Simulation summary

Task: estimate the r2SCAN+rVV10 result for WCl5 adsorbed on a full inhibitor layer of butanethiol (bound by BuSH → C4H9S* + ½ H2; 5.6 per nm²), less one molecule per cell, on clean TiN(100) surface (in-plane cell area 1.78 nm²) (remark: its electronic state is in doubt; the reference layer relaxed to a lower form).
Answer: shortest chlorine–hydrogen distance, from the molecule to an inhibitor 2.83 Å, W height of the precursor above the pristine layer's top heavy atom 2.3 Å and net QTAIM (Bader) charge of the adsorbed species -0.38 e

Task: estimate the r2SCAN+rVV10 result for HfCl4 adsorbed on a full inhibitor layer of (dimethylamino)trimethylsilane (bound by SiMe3(NMe2) + H* → SiC3H9* + C2H7N; 3.4 per nm²) on amorphous TiO2 with 4.1 OH per nm² (1.46 nm² cell) (remark: it binds more strongly between the inhibitors; one patch of a glass that a learned potential made).
Answer: shortest chlorine–hydrogen distance, from the molecule to an inhibitor 2.83 Å, Hf height of the precursor above the pristine layer's top heavy atom 1.0 Å and net QTAIM (Bader) charge of the adsorbed species 0.00 e

Task: estimate the r2SCAN+rVV10 result for HfCl4 adsorbed on a full inhibitor layer of ethanethiol (bound by EtSH → C2H5S* + ½ H2; 6.1 per nm²) on W(110) (clean surface) (in-plane cell area 1.48 nm²).
Answer: shortest chlorine–hydrogen distance, from the molecule to an inhibitor 2.97 Å, Hf height of the precursor above the pristine layer's top heavy atom 3.8 Å and net QTAIM (Bader) charge of the adsorbed species -0.03 e

Q: What does r2SCAN+rVV10 give for MoCl5 adsorbed on a full inhibitor layer of butanethiol (bound by BuSH + OH* → C4H9S* + H2O; 5.7 per nm²) on wurtzite CoO(0001) with 5.7 bridging OH per nm² (a model of native cobalt oxide) (in-plane cell area 1.40 nm²)?
A: The shortest chlorine–hydrogen distance, from the molecule to an inhibitor is 2.78 Å, the Mo height of the precursor above the pristine layer's top heavy atom is 2.9 Å and the net QTAIM (Bader) charge of the adsorbed species is -0.39 e.

Q: What does r2SCAN+rVV10 give for MoOCl4 adsorbed on a full inhibitor layer of butylphosphonic acid (bound by BuPO3H2 → PC4H10O3* + ½ H2; 5.9 per nm²), less one molecule per cell, on Mo(110) (clean surface) (in-plane cell area 1.54 nm²) (remark: the adsorbed precursor is ionized, so this holds only at about one per cell; the reference layer relaxed to a lower form)?
A: The shortest chlorine–hydrogen distance, from the molecule to an inhibitor is 2.58 Å, the Mo height of the precursor above the pristine layer's top heavy atom is 1.6 Å and the net QTAIM (Bader) charge of the adsorbed species is -0.88 e.